Co<sub>3</sub>Cu<sub>2</sub>Al<sub>2</sub> (11-20) surface (space group R3m), slab thickness = 6.5 Å; r²SCAN; calculated band gap E<sub>g</sub>: 0.00 eV